Relaxed structures from a DFT study of Bi on Al's site in Ga3AlAs4 (P-43m)

They can include metastable forms and reference structures, such as a clean host or a free molecule. Learned potentials proposed many of the starting structures, and made any amorphous part.

A periodic cell (Al5As24BiGa18, charge +2), relaxed in r2SCAN:
48
Lattice="-5.6712 -5.6712 5.6712 -5.6712 5.6712 5.6712 -5.6712 0 -11.3425" pbc="T T T"
As -7.072 1.413 -7.083
Ga -8.448 -2.782 -5.713
Al -5.663 0 -5.663
Ga -8.453 2.798 -5.61
As -9.92 1.404 -4.252
As -7.078 -1.4 -4.244
As -9.787 -4.126 -4.124
Ga -2.898 -0.055 -2.893
Ga -14.128 0.061 -2.881
Ga -11.375 -2.778 -2.782
Ga -8.498 0.002 -2.828
Ga -11.279 2.798 -2.79
Ga -5.669 2.828 -2.826
As -15.452 -1.55 -1.558
As -7.079 -4.238 -1.409
As -9.91 -1.4 -1.403
As -4.286 -1.412 -1.422
As -12.74 1.409 -1.401
As -7.092 1.425 -1.424
As -9.919 4.259 -1.397
Ga -8.509 -2.839 -0.002
Al -11.318 0.003 0.016
Al -5.699 0.002 -0.019
Ga -8.508 2.818 -0.002
As -9.936 -4.239 1.407
As -12.73 -1.413 1.42
As -7.106 -1.402 1.403
As -9.922 1.425 1.422
As -4.275 1.407 1.399
As -7.095 4.257 1.396
As -1.561 -1.551 1.557
Ga -5.64 -2.778 2.78
Ga -8.518 0.002 2.826
Ga -11.346 2.828 2.822
Ga -5.733 2.797 2.787
Ga -14.117 -0.054 2.889
Ga -2.887 0.061 2.879
As -7.231 -4.123 4.119
As -9.94 -1.399 4.243
As -4.269 -1.413 4.266
As -7.095 1.404 4.25
Ga -8.562 2.799 5.606
Ga -8.57 -2.781 5.712
Al -11.355 0 5.662
Al -5.673 0.018 5.67
Bi -5.674 5.665 5.668
As -7.077 -1.413 7.075
As -9.943 1.414 7.08

A periodic cell (Al5As24BiGa18), relaxed in r2SCAN:
48
Lattice="-5.6712 -5.6712 5.6712 -5.6712 5.6712 5.6712 -5.6712 0 -11.3425" pbc="T T T"
Bi -5.666 -0.002 -11.322
As -9.742 4.051 -7.259
As -9.94 -1.401 -7.06
As -7.043 1.384 -7.103
Ga -8.441 -2.763 -5.67
Al -11.337 0.022 -5.665
Al -5.627 0.013 -5.684
Ga -8.432 2.784 -5.656
As -12.73 -1.402 -4.267
As -9.913 1.425 -4.251
As -7.038 -1.36 -4.249
As -9.729 -4.044 -4.058
As -12.946 4.035 -4.056
Ga -2.879 0.011 -2.882
Ga -11.338 -2.767 -2.775
Ga -5.668 -2.821 -2.83
Ga -14.128 0.014 -2.847
Ga -8.499 0.012 -2.837
Ga -11.314 2.784 -2.766
As -7.062 -4.218 -1.37
As -9.922 -1.352 -1.378
As -4.247 -1.41 -1.422
As -12.748 1.396 -1.359
As -7.08 1.432 -1.43
As -9.9 4.256 -1.407
Ga -8.496 -2.789 0.004
Al -5.668 0.012 -0.044
Ga -8.501 2.823 0.006
Al -11.334 0.012 0.063
As -9.931 -4.213 1.382
As -12.754 -1.412 1.439
As -7.077 -1.356 1.396
As -9.92 1.433 1.445
As -4.248 1.395 1.373
As -7.1 4.255 1.417
Ga -11.332 -2.823 2.843
Ga -5.657 -2.771 2.79
Ga -8.498 0.014 2.847
Ga -5.682 2.789 2.777
Ga -14.121 0.014 2.893
Ga -2.872 0.016 2.863
As -7.263 -4.058 4.079
As -9.956 -1.362 4.259
As -7.083 1.426 4.261
Ga -8.555 -2.765 5.681
Al -11.368 0.009 5.697
Ga -8.57 2.78 5.664
As -9.955 1.381 7.116

A periodic cell (Al5As24BiGa18, charge -2), relaxed in r2SCAN with forces of up to 0.17 eV/Å left:
48
Lattice="-5.6712 -5.6712 5.6712 -5.6712 5.6712 5.6712 -5.6712 0 -11.3425" pbc="T T T"
As -7.088 1.351 -7.155
Ga -8.637 -2.956 -5.814
Bi -10.763 -5.005 -5.666
Al -5.64 0.032 -5.694
Ga -8.498 2.75 -5.727
As -7.094 -1.38 -4.361
As -9.936 1.402 -4.273
As -9.245 -3.642 -3.526
Ga -5.746 -2.783 -2.852
Ga -14.131 -0.085 -2.854
Ga -2.892 -0.064 -2.863
Ga -8.513 -0.03 -2.87
Ga -11.432 2.803 -2.905
Ga -5.695 2.835 -2.867
Ga -11.367 -2.83 -2.794
As -7.107 1.413 -1.454
As -4.287 -1.453 -1.401
As -9.966 -1.328 -1.35
As -12.74 1.369 -1.436
As -9.981 4.191 -1.433
Ga -8.505 -2.801 -0.031
Al -5.673 0.025 -0.042
Ga -8.546 2.806 -0.023
Al -11.351 0.051 0.068
As -9.916 -4.231 1.387
As -12.788 -1.441 1.387
As -7.106 -1.357 1.366
As -4.243 1.407 1.375
As -7.12 4.202 1.408
As -9.953 1.455 1.461
Ga -2.8 -0.079 2.717
Ga -5.722 -2.807 2.78
Ga -8.541 -0.004 2.824
Ga -5.698 2.763 2.817
Ga -14.134 -0.094 2.947
As -7.219 -4.176 4.117
As -9.981 -1.393 4.236
As -4.273 -1.381 4.17
As -4.199 4.133 4.164
As -12.694 1.394 4.335
As -7.142 1.396 4.252
Ga -8.55 -2.815 5.615
Al -5.66 0.007 5.623
Al -11.338 -0.027 5.74
Ga -8.563 2.763 5.736
As -7.051 -1.456 7.018
As -7.075 4.205 6.958
As -9.947 1.346 7.151

A periodic cell (Al5As24BiGa18, charge -1, atomic moments summing to 0.5 μB), relaxed in r2SCAN with forces of up to 0.26 eV/Å left:
48
Lattice="-5.6712 -5.6712 5.6712 -5.6712 5.6712 5.6712 -5.6712 0 -11.3425" pbc="T T T"
As -7.082 1.366 -7.143
Ga -8.46 -2.775 -5.728
Al -5.605 0.046 -5.712
Ga -8.497 2.764 -5.722
Bi -11.056 -5.237 -5.523
As -7.018 -1.332 -4.308
As -9.934 1.403 -4.274
As -9.372 -3.699 -3.698
Ga -5.699 -2.809 -2.851
Ga -2.876 -0.053 -2.89
Ga -8.515 -0.02 -2.864
Ga -5.686 2.833 -2.869
Ga -11.394 -2.778 -2.792
Ga -14.176 -0.058 -2.834
Ga -11.382 2.783 -2.849
As -7.097 1.412 -1.456
As -4.263 -1.443 -1.423
As -9.96 -1.332 -1.367
As -12.777 1.385 -1.41
As -9.939 4.222 -1.448
Al -5.669 0.007 -0.056
Ga -8.498 -2.795 -0.043
Ga -8.524 2.812 -0.03
Al -11.351 0.043 0.055
As -9.901 -4.218 1.376
As -12.777 -1.443 1.38
As -7.093 -1.369 1.366
As -9.936 1.443 1.438
As -4.239 1.377 1.359
As -7.099 4.208 1.395
Ga -5.705 -2.813 2.774
Ga -2.837 -0.062 2.783
Ga -8.532 -0.01 2.815
Ga -5.681 2.749 2.776
Ga -14.106 -0.057 2.897
As -7.227 -4.158 4.101
As -9.972 -1.396 4.233
As -4.281 -1.422 4.223
As -7.113 1.389 4.227
As -4.222 4.104 4.155
As -12.702 1.407 4.306
Ga -8.554 -2.814 5.628
Al -5.676 0.003 5.645
Al -11.337 -0.015 5.713
Ga -8.553 2.754 5.666
As -7.091 -1.427 7.041
As -9.943 1.367 7.126
As -7.142 4.137 7.069

A periodic cell (Al5As24BiGa18, charge +1, atomic moments summing to 0.5 μB), relaxed in r2SCAN:
48
Lattice="-5.6712 -5.6712 5.6712 -5.6712 5.6712 5.6712 -5.6712 0 -11.3425" pbc="T T T"
As -7.059 1.399 -7.097
Bi -11.325 -5.664 -5.66
Ga -8.441 -2.767 -5.698
Al -11.337 0.022 -5.671
Al -5.64 0.011 -5.68
Ga -8.443 2.793 -5.642
As -12.737 -1.408 -4.275
As -7.054 -1.375 -4.254
As -9.915 1.42 -4.256
As -9.745 -4.069 -4.08
Ga -14.127 0.036 -2.871
Ga -2.887 -0.022 -2.892
Ga -11.359 -2.767 -2.778
Ga -5.672 -2.828 -2.843
Ga -8.499 0.009 -2.839
Ga -11.301 2.792 -2.783
As -7.066 -4.227 -1.391
As -9.916 -1.371 -1.393
As -4.266 -1.409 -1.428
As -12.746 1.402 -1.385
As -7.087 1.43 -1.432
As -9.909 4.257 -1.409
Ga -8.501 -2.812 -0.004
Al -11.326 0.013 0.038
Al -5.681 0.011 -0.035
Ga -8.504 2.823 -0.005
As -9.931 -4.224 1.391
As -12.742 -1.41 1.425
As -7.09 -1.376 1.394
As -9.92 1.434 1.43
As -4.26 1.404 1.382
As -7.097 4.257 1.401
Ga -11.337 -2.831 2.838
Ga -5.651 -2.775 2.78
Ga -8.508 0.009 2.833
Ga -5.708 2.794 2.776
Ga -14.114 -0.019 2.891
Ga -2.881 0.037 2.865
As -7.246 -4.091 4.094
As -4.09 4.085 4.089
As -9.949 -1.378 4.247
As -4.269 -1.407 4.269
As -7.087 1.416 4.251
Ga -8.564 2.791 5.628
Ga -8.562 -2.773 5.687
Al -11.356 0.008 5.679
As -9.944 1.402 7.095
As -7.25 4.082 7.246

A periodic cell (Al5As24BiGa18, charge -1, atomic moments summing to 0.5 μB), relaxed in r2SCAN with forces of up to 0.16 eV/Å left:
48
Lattice="-5.6712 -5.6712 5.6712 -5.6712 5.6712 5.6712 -5.6712 0 -11.3425" pbc="T T T"
Ga -8.51 0.069 -8.502
As -9.901 -1.376 -7.099
As -7.004 1.39 -7.07
Al -11.294 0.034 -5.7
Al -5.59 0 -5.672
Bi -10.952 5.33 -5.663
Ga -8.468 -2.728 -5.642
Ga -8.446 2.801 -5.64
As -12.7 -1.357 -4.305
As -7.034 -1.35 -4.242
As -9.921 1.442 -4.239
As -9.804 -3.997 -4.074
Ga -14.11 0.046 -2.887
Ga -5.66 -2.813 -2.834
Ga -11.362 -2.713 -2.76
Ga -8.507 0.022 -2.829
Ga -2.811 0.075 -2.808
Ga -11.359 2.831 -2.796
As -7.058 -4.199 -1.375
As -4.229 -1.413 -1.444
As -9.917 -1.334 -1.352
As -12.776 1.435 -1.359
As -7.078 1.432 -1.419
As -9.895 4.265 -1.441
Al -5.656 -0.024 -0.054
Ga -8.497 -2.795 0.021
Al -11.345 0.046 0.049
Ga -8.498 2.849 -0.009
As -4.267 1.386 1.337
As -9.904 -4.218 1.426
As -12.77 -1.372 1.438
As -7.075 -1.375 1.417
As -9.916 1.451 1.432
As -7.114 4.292 1.413
As -1.566 -1.537 1.531
Ga -5.735 2.771 2.73
Ga -11.346 -2.81 2.837
Ga -8.51 0.019 2.843
Ga -5.695 -2.795 2.855
Ga -14.152 0.082 2.867
As -3.825 3.788 3.767
As -7.116 -4.161 4.278
As -9.957 -1.366 4.257
As -7.097 1.431 4.259
Ga -8.533 -2.768 5.672
Al -11.355 0.029 5.695
Ga -8.571 2.801 5.675
As -9.966 1.419 7.121

A periodic cell (Al5As24BiGa18, charge -2), relaxed in r2SCAN:
48
Lattice="-5.6712 -5.6712 5.6712 -5.6712 5.6712 5.6712 -5.6712 0 -11.3425" pbc="T T T"
As -7.015 1.397 -7.127
Ga -8.431 -2.686 -5.739
Al -5.597 0.038 -5.676
Ga -8.457 2.808 -5.719
Al -11.361 0.024 -5.648
Bi -11.012 5.143 -5.094
As -7.018 -1.338 -4.267
As -9.897 1.414 -4.273
As -9.724 -3.902 -4.117
Ga -8.503 -0.001 -2.854
Ga -5.675 -2.809 -2.834
Ga -11.344 -2.709 -2.806
Ga -2.767 0.12 -2.808
Ga -11.298 2.844 -2.847
As -4.248 -1.366 -1.474
As -7.063 -4.231 -1.39
As -9.928 -1.334 -1.367
As -12.733 1.42 -1.385
As -7.094 1.441 -1.43
As -9.904 4.28 -1.412
Ga -8.484 -2.785 -0.008
Al -5.664 0.019 -0.048
Ga -8.524 2.847 0.006
Al -11.371 0.015 0.059
As -4.248 1.437 1.328
As -9.886 -4.201 1.417
As -12.804 -1.397 1.427
As -7.076 -1.356 1.39
As -9.938 1.433 1.435
As -7.121 4.269 1.415
As -1.873 -1.792 1.748
Ga -5.693 2.794 2.737
Ga -11.352 -2.807 2.817
Ga -5.731 -2.82 2.83
Ga -8.506 0.019 2.825
Ga -14.195 0.072 2.821
Ga -2.914 0.067 2.855
As -4.1 4.073 4.025
As -9.937 -1.387 4.237
As -7.094 1.438 4.241
As -6.985 -4.259 4.313
As -4.312 -1.357 4.265
Ga -8.471 -2.826 5.579
Ga -8.633 2.777 5.599
Al -11.37 -0.015 5.679
As -7.11 -1.377 7.075
As -10.001 1.392 7.082
Ga -8.494 0.06 8.482

A periodic cell (Al11As48BiGa36, charge +2), relaxed in r2SCAN:
96
Lattice="5.6712 11.3425 5.6712 5.6712 5.6712 -11.3425 -5.6712 11.3425 -5.6712" pbc="T T T"
Ga 0.051 14.123 -14.122
As 1.421 15.592 -12.735
Ga 2.779 8.562 -11.289
Al 0.007 11.35 -11.337
Ga -2.826 14.189 -11.341
Ga 2.85 14.167 -11.325
Al 0.01 17.017 -11.322
Ga 2.833 19.841 -11.33
As 4.253 9.947 -9.922
As 1.42 12.756 -9.922
As -1.41 15.596 -9.926
As 4.259 15.597 -9.925
As 1.423 18.43 -9.914
As 4.251 21.264 -9.924
Ga -2.774 11.391 -8.561
Ga 0.002 8.517 -8.497
Ga 2.828 11.352 -8.489
Ga 0.017 14.188 -8.513
Ga 5.654 14.162 -8.514
Ga 2.839 17.006 -8.506
Ga 5.658 19.843 -8.506
Ga 2.835 22.669 -8.504
Ga 2.782 5.72 -8.446
Ga 5.619 8.563 -8.447
As 4.254 7.087 -7.062
As 1.417 9.925 -7.081
As 7.099 9.937 -7.07
As -1.391 12.758 -7.089
As 4.254 12.757 -7.081
As 1.421 15.598 -7.087
As 7.064 15.593 -7.091
As 4.251 18.427 -7.09
As 1.414 21.261 -7.091
As 7.072 21.278 -7.099
As 4.241 24.089 -7.076
Al 0.006 5.678 -5.664
Ga 2.83 8.516 -5.654
Bi -5.668 11.346 -5.669
Al 0.021 11.346 -5.662
Al 5.66 11.34 -5.666
Ga 8.442 14.114 -5.724
Ga -2.775 14.233 -5.723
Ga 2.832 14.176 -5.675
Al 0.006 17.012 -5.683
Al 5.651 17.01 -5.673
Ga 2.834 19.848 -5.684
Ga -2.779 8.452 -5.62
As 1.42 7.085 -4.251
As -1.392 9.92 -4.251
As 4.256 9.927 -4.251
As 4.252 15.591 -4.257
As 1.436 18.413 -4.27
As 7.068 18.426 -4.255
As 4.268 21.256 -4.271
As 7.073 12.742 -4.236
As 1.428 12.759 -4.248
As -1.399 15.608 -4.244
As -4.112 12.901 -4.112
As 9.782 15.454 -4.118
Ga 0.054 2.891 -2.893
Ga -0.053 19.785 -2.901
Ga -2.825 5.668 -2.824
Ga 2.854 5.681 -2.844
Ga 0.017 8.496 -2.821
Ga 5.667 8.505 -2.839
Ga -2.776 11.286 -2.777
Ga 2.837 11.335 -2.833
Ga 0.012 14.17 -2.839
Ga 5.659 14.177 -2.837
Ga 2.839 16.998 -2.836
As 1.552 21.125 -1.561
As 1.421 4.275 -1.419
As -1.414 7.087 -1.414
As 4.261 7.085 -1.418
As 1.418 9.926 -1.412
As -1.404 12.769 -1.404
As 4.252 12.756 -1.42
As 1.418 15.592 -1.42
As 7.071 15.585 -1.404
As -1.416 18.409 -1.416
As 4.267 18.417 -1.429
Al 0.004 5.683 0.003
Ga 2.829 8.49 -0.017
Al 0.001 11.333 0
Al 5.671 11.339 -0.02
Ga 2.837 14.171 -0.014
Al 0 16.991 -0.001
As 1.417 7.089 1.417
As 4.252 9.922 1.393
As 1.404 12.77 1.404
As 7.088 12.755 1.396
As 4.243 15.607 1.401
As 1.416 18.41 1.416
Ga 2.825 5.666 2.825
Ga 2.778 11.286 2.777
As 4.116 12.897 4.116

A periodic cell (Al11As48BiGa36), relaxed in r2SCAN:
96
Lattice="5.6712 11.3425 5.6712 5.6712 5.6712 -11.3425 -5.6712 11.3425 -5.6712" pbc="T T T"
As 1.417 15.592 -12.758
Ga 2.788 8.556 -11.34
Al 0.01 11.337 -11.344
Ga 2.84 14.172 -11.339
Al -0.001 17.007 -11.342
Ga 2.837 19.849 -11.333
Bi 5.674 28.333 -11.336
As 4.254 9.927 -9.924
As 1.421 12.75 -9.931
As -1.416 15.591 -9.926
As 4.262 15.588 -9.929
As 1.416 18.422 -9.928
As 4.258 21.27 -9.925
Ga 5.671 8.561 -8.451
Ga 2.836 11.34 -8.503
Ga 0.004 14.165 -8.517
Ga 5.67 14.166 -8.505
Ga 2.842 17.005 -8.517
Ga 5.668 19.844 -8.509
Ga 2.831 22.67 -8.5
Ga 5.667 25.464 -8.45
As 4.254 7.083 -7.087
As 1.417 9.92 -7.089
As -1.415 12.755 -7.089
As 4.252 12.751 -7.083
As 1.424 15.58 -7.109
As 7.084 15.589 -7.089
As 4.258 18.419 -7.094
As 1.409 21.259 -7.084
As 7.063 21.296 -7.106
As 4.24 24.063 -7.051
As 7.092 9.963 -7.043
Al -0.003 5.667 -5.661
Ga 2.826 8.494 -5.67
Al 0.002 11.336 -5.673
Ga 8.441 14.111 -5.672
Ga -2.778 14.233 -5.672
Ga 2.831 14.17 -5.674
Al 0.03 17.007 -5.702
Al 5.673 17.009 -5.673
Ga 2.848 19.848 -5.681
Ga 2.834 25.513 -5.666
Al 5.641 11.335 -5.643
As 1.413 7.08 -4.251
As -1.414 9.921 -4.256
As 1.415 12.75 -4.254
As -1.371 15.636 -4.251
As 4.258 15.588 -4.264
As 1.444 18.394 -4.298
As 7.094 18.423 -4.257
As 4.298 21.252 -4.287
As 4.236 9.908 -4.249
As 7.044 12.722 -4.228
As -4.066 12.95 -4.068
As 9.717 15.388 -4.058
Ga 0.003 2.884 -2.884
Ga 0 19.784 -2.901
Ga 2.893 22.678 -2.89
Ga 2.84 5.669 -2.836
Ga 0.002 8.5 -2.833
Ga 5.669 8.499 -2.839
Ga -2.785 11.337 -2.787
Ga 2.828 11.332 -2.83
Ga 0.01 14.178 -2.835
Ga 5.661 14.177 -2.825
Ga -2.834 17.014 -2.834
Ga 2.844 16.999 -2.841
Ga 8.452 17.006 -2.778
Ga 5.677 19.841 -2.839
As 1.613 21.062 -1.622
As 1.42 4.255 -1.417
As -1.417 7.084 -1.417
As 4.261 7.079 -1.419
As 1.413 9.916 -1.411
As 4.249 12.748 -1.414
As -1.388 12.766 -1.388
As 1.418 15.599 -1.415
As 7.055 15.581 -1.373
As -1.414 18.429 -1.416
As 4.291 18.393 -1.432
Al 0.001 5.668 0
Ga 2.839 8.495 -0.003
Al 0.002 11.333 0.001
Al 5.67 11.337 0.001
Ga 2.834 14.173 -0.004
Al 0.002 17.012 0.001
Ga 2.892 19.791 -0.003
As 1.417 7.082 1.415
As 4.254 9.918 1.412
As 1.393 12.761 1.393
As 7.087 12.753 1.421
As 4.236 15.623 1.391
As 1.414 18.434 1.416
Ga 2.791 11.331 2.789
Ga 2.834 17.016 2.833
As 4.08 12.932 4.08

A periodic cell (Al11As48BiGa36, charge +1, atomic moments summing to 0.5 μB), relaxed in r2SCAN:
96
Lattice="5.6712 11.3425 5.6712 5.6712 5.6712 -11.3425 -5.6712 11.3425 -5.6712" pbc="T T T"
Ga 0.023 14.117 -14.122
As 1.416 15.589 -12.749
Ga 2.782 8.557 -11.318
Al 0.007 11.342 -11.342
Ga -2.833 14.176 -11.341
Ga 2.845 14.165 -11.339
Al 0.003 17.012 -11.337
Ga 2.834 19.842 -11.336
As 4.254 9.93 -9.924
As 1.42 12.754 -9.929
As -1.414 15.593 -9.931
As 4.257 15.587 -9.93
As 1.418 18.425 -9.924
As 4.252 21.264 -9.926
Ga -2.778 11.362 -8.566
Ga 2.78 5.689 -8.451
Ga 0.003 8.503 -8.508
Ga 5.647 8.555 -8.452
Ga 2.831 11.344 -8.502
Ga 0.003 14.172 -8.519
Ga 5.662 14.162 -8.512
Ga 2.839 17.002 -8.515
Ga 5.663 19.84 -8.512
Ga 2.831 22.665 -8.502
As 4.251 7.084 -7.078
As 1.415 9.92 -7.091
As 7.092 9.946 -7.059
As -1.406 12.752 -7.089
As 4.251 12.752 -7.086
As 1.419 15.584 -7.106
As 7.073 15.588 -7.09
As 4.253 18.422 -7.097
As 1.411 21.255 -7.089
As 7.065 21.286 -7.105
As 4.239 24.072 -7.065
Al 0.001 5.669 -5.665
Ga 2.824 8.503 -5.666
Al 0.012 11.338 -5.669
Al 5.646 11.334 -5.658
Ga 8.442 14.11 -5.698
Ga -2.778 14.23 -5.699
Ga 2.831 14.173 -5.679
Al 0.015 17.004 -5.699
Al 5.658 17.006 -5.676
Bi 11.337 17.001 -5.675
Ga 2.837 19.841 -5.683
Ga -2.778 8.445 -5.65
As 1.414 7.08 -4.252
As -1.408 9.921 -4.257
As 4.243 9.912 -4.253
As 1.421 12.755 -4.254
As -1.387 15.621 -4.251
As 4.255 15.583 -4.261
As 1.433 18.398 -4.285
As 7.08 18.421 -4.26
As 4.281 21.251 -4.282
As 7.057 12.726 -4.237
As -4.089 12.921 -4.095
As 9.75 15.416 -4.087
Ga 0.025 2.886 -2.891
Ga -0.024 19.784 -2.9
Ga -2.835 5.67 -2.836
Ga 2.844 5.67 -2.843
Ga 0.005 8.496 -2.832
Ga 5.666 8.498 -2.841
Ga -2.786 11.311 -2.785
Ga 2.829 11.329 -2.835
Ga 0.008 14.172 -2.839
Ga 5.661 14.171 -2.833
Ga 2.84 16.994 -2.842
As 1.587 21.091 -1.592
As 1.417 4.262 -1.42
As -1.415 7.08 -1.42
As 4.257 7.079 -1.421
As 1.413 9.916 -1.416
As 4.246 12.749 -1.421
As -1.397 12.764 -1.399
As 1.418 15.592 -1.421
As 7.063 15.58 -1.391
As -1.416 18.416 -1.418
As 4.279 18.4 -1.434
Al 0 5.672 0
Ga 2.832 8.491 -0.012
Al -0.003 11.326 -0.004
Al 5.668 11.335 -0.014
Ga 2.832 14.168 -0.01
Al -0.001 16.997 -0.003
As 1.416 7.082 1.415
As 4.253 9.917 1.401
As 1.393 12.758 1.393
As 7.083 12.751 1.406
As 4.237 15.614 1.393
As 1.411 18.419 1.411
Ga 2.83 5.666 2.831
Ga 2.781 11.305 2.78
As 4.089 12.918 4.087

A periodic cell (Al5As24BiGa18, charge +2), relaxed in HSE06 with forces of up to 0.13 eV/Å left:
48
Lattice="-5.6712 -5.6712 5.6712 -5.6712 5.6712 5.6712 -5.6712 0 -11.3425" pbc="T T T"
As -7.073 1.411 -7.085
Ga -8.451 -2.782 -5.71
Al -5.662 -0.002 -5.665
Ga -8.455 2.798 -5.614
As -9.922 1.408 -4.254
As -7.076 -1.401 -4.246
As -9.803 -4.138 -4.137
Ga -2.895 -0.049 -2.892
Ga -14.131 0.056 -2.879
Ga -11.375 -2.779 -2.782
Ga -8.499 0.003 -2.83
Ga -11.285 2.798 -2.79
Ga -5.67 2.828 -2.827
As -7.08 -4.24 -1.409
As -9.913 -1.4 -1.404
As -4.277 -1.413 -1.423
As -12.746 1.408 -1.4
As -7.092 1.423 -1.423
As -9.921 4.256 -1.402
Ga -8.508 -2.837 -0.002
Al -11.323 0.002 0.018
Al -5.694 0.001 -0.019
Bi -0.001 0.001 -0.001
Ga -8.507 2.819 -0.001
As -9.936 -4.24 1.405
As -12.738 -1.414 1.421
As -7.104 -1.4 1.402
As -9.923 1.423 1.42
As -4.269 1.408 1.397
As -7.094 4.256 1.4
As -1.542 -1.534 1.537
Ga -5.642 -2.778 2.779
Ga -8.517 0.003 2.828
Ga -11.344 2.828 2.824
Ga -5.729 2.797 2.787
Ga -14.121 -0.05 2.889
Ga -2.885 0.057 2.876
As -7.212 -4.138 4.134
As -9.941 -1.4 4.245
As -4.268 -1.414 4.264
As -7.093 1.409 4.253
Ga -8.562 2.798 5.612
Ga -8.566 -2.781 5.708
Al -11.355 0 5.664
Al -5.672 0.017 5.67
As -7.077 -1.414 7.076
As -9.942 1.412 7.085
As -9.801 -1.534 9.803

A periodic cell (Al5As24BiGa18, charge +1, net moment 1 μB), relaxed in HSE06 with forces of up to 0.10 eV/Å left:
48
Lattice="-5.6712 -5.6712 5.6712 -5.6712 5.6712 5.6712 -5.6712 0 -11.3425" pbc="T T T"
As -9.939 -1.407 -7.072
As -7.058 1.402 -7.099
Bi -11.338 -5.665 -5.669
Ga -8.444 -2.769 -5.692
Al -5.645 0.01 -5.68
Ga -8.448 2.793 -5.644
As -12.736 -1.407 -4.274
As -7.055 -1.377 -4.25
As -9.919 1.418 -4.256
As -9.756 -4.086 -4.094
Ga -14.126 0.035 -2.871
Ga -2.885 -0.019 -2.893
Ga -11.353 -2.769 -2.783
Ga -5.668 -2.829 -2.841
Ga -8.498 0.011 -2.837
Ga -11.305 2.793 -2.785
As -7.067 -4.227 -1.392
As -9.916 -1.373 -1.393
As -4.258 -1.411 -1.426
As -12.748 1.403 -1.384
As -7.084 1.431 -1.43
As -9.912 4.257 -1.411
Ga -8.502 -2.812 -0.002
Al -11.327 0.011 0.037
Al -5.677 0.009 -0.036
Ga -8.503 2.827 -0.004
As -9.935 -4.226 1.39
As -12.747 -1.412 1.422
As -7.089 -1.376 1.392
As -9.919 1.434 1.428
As -4.255 1.403 1.381
As -7.093 4.255 1.406
Ga -11.337 -2.83 2.837
Ga -5.653 -2.773 2.782
Ga -8.508 0.009 2.833
Ga -5.701 2.793 2.78
Ga -14.116 -0.017 2.89
Ga -2.878 0.036 2.868
As -7.239 -4.097 4.098
As -9.948 -1.381 4.249
As -7.088 1.418 4.251
Ga -8.559 2.793 5.636
Ga -8.557 -2.773 5.686
Al -11.357 0.008 5.679
Al -5.668 0.019 5.669
As -9.946 1.402 7.096
As -7.239 4.098 7.24
As -9.769 -1.571 9.771

A periodic cell (Al5As24BiGa18), relaxed in HSE06:
48
Lattice="-5.6712 -5.6712 5.6712 -5.6712 5.6712 5.6712 -5.6712 0 -11.3425" pbc="T T T"
Bi -5.666 -0.002 -11.322
As -9.742 4.051 -7.259
As -9.94 -1.401 -7.06
As -7.043 1.384 -7.103
Ga -8.441 -2.763 -5.67
Al -11.337 0.022 -5.665
Al -5.627 0.013 -5.684
Ga -8.432 2.784 -5.656
As -12.73 -1.402 -4.267
As -9.913 1.425 -4.251
As -7.038 -1.36 -4.249
As -9.729 -4.044 -4.058
As -12.946 4.035 -4.056
Ga -2.879 0.011 -2.882
Ga -11.338 -2.767 -2.775
Ga -5.668 -2.821 -2.83
Ga -14.128 0.014 -2.847
Ga -8.499 0.012 -2.837
Ga -11.314 2.784 -2.766
As -7.062 -4.218 -1.37
As -9.922 -1.352 -1.378
As -4.247 -1.41 -1.422
As -12.748 1.396 -1.359
As -7.08 1.432 -1.43
As -9.9 4.256 -1.407
Ga -8.496 -2.789 0.004
Al -5.668 0.012 -0.044
Ga -8.501 2.823 0.006
Al -11.334 0.012 0.063
As -9.931 -4.213 1.382
As -12.754 -1.412 1.439
As -7.077 -1.356 1.396
As -9.92 1.433 1.445
As -4.248 1.395 1.373
As -7.1 4.255 1.417
Ga -11.332 -2.823 2.843
Ga -5.657 -2.771 2.79
Ga -8.498 0.014 2.847
Ga -5.682 2.789 2.777
Ga -14.121 0.014 2.893
Ga -2.872 0.016 2.863
As -7.263 -4.058 4.079
As -9.956 -1.362 4.259
As -7.083 1.426 4.261
Ga -8.555 -2.765 5.681
Al -11.368 0.009 5.697
Ga -8.57 2.78 5.664
As -9.955 1.381 7.116

A periodic cell (Al5As24BiGa18, charge -1, net moment 1 μB), relaxed in HSE06 with forces of up to 0.16 eV/Å left:
48
Lattice="-5.6712 -5.6712 5.6712 -5.6712 5.6712 5.6712 -5.6712 0 -11.3425" pbc="T T T"
As -7.079 1.36 -7.131
Ga -8.461 -2.787 -5.736
Al -5.604 0.042 -5.705
Ga -8.504 2.768 -5.722
Bi -11.054 -5.256 -5.541
As -7.03 -1.34 -4.317
As -9.933 1.405 -4.267
As -9.402 -3.726 -3.726
Ga -8.516 -0.024 -2.864
Ga -2.877 -0.049 -2.884
Ga -11.39 2.789 -2.853
Ga -11.402 -2.782 -2.796
Ga -5.712 -2.805 -2.847
Ga -14.183 -0.055 -2.824
As -7.098 1.416 -1.461
As -4.264 -1.444 -1.421
As -9.969 -1.342 -1.378
As -12.763 1.373 -1.405
As -9.943 4.218 -1.444
Al -5.674 0.007 -0.061
Ga -8.497 -2.79 -0.046
Ga -8.52 2.817 -0.025
Al -11.342 0.038 0.061
As -9.896 -4.214 1.374
As -12.773 -1.447 1.378
As -7.085 -1.373 1.37
As -4.246 1.37 1.362
As -9.938 1.452 1.446
As -7.096 4.216 1.401
Ga -11.349 -2.835 2.806
Ga -5.692 -2.818 2.779
Ga -2.823 -0.062 2.774
Ga -8.523 -0.004 2.815
Ga -5.681 2.752 2.784
Ga -14.114 -0.061 2.89
As -7.22 -4.161 4.108
As -9.963 -1.39 4.236
As -4.275 -1.414 4.223
As -7.109 1.391 4.24
As -4.239 4.118 4.172
As -12.718 1.404 4.298
Ga -8.553 -2.819 5.635
Al -5.67 0.004 5.649
Al -11.345 -0.012 5.705
Ga -8.543 2.769 5.676
As -7.094 -1.415 7.04
As -7.113 4.162 7.05
As -9.941 1.362 7.116
